Calculated properties

Formula & Symmetry & Functional & Calculated band gap [eV] \\
\hline
monoclinic FInMoO$_4$ & C2/m & r2SCAN & 4.40 \\